Simulation summary

We ran DFT-r2SCAN on BaNi₂Si (P6₃/mmc) and found that its E_form is -0.44 eV per atom. When BaCa₃Te₄ (Cmmm) is calculated with MACE-MPA-0 (machine-learned potential), the E_form is -1.68 eV per atom.